First-principles data

Formula & System & Theory & Remark & Intrinsic-atomic-orbital (IAO) charge of In (ground state) [e] \\
\hline
a-Al$_{2}$O$_{3}$ on a-InGaZnO$_{4}$ & In atom (bonded to 5 O at 2.11 to 2.38 Å; 4.4 Å from the defect's centre; 0.7 Å into the amorphous Al2O3 from the interface) at an O vacancy with added H (charge +3; 3.4 Å into the amorphous Al2O3 from the interface) in a stack & HSE06 & one small model of the interface; includes a wider rearrangement of the stack; atoms move off their sites; the passivant doesn't stay bonded at the defect & 1.33 \\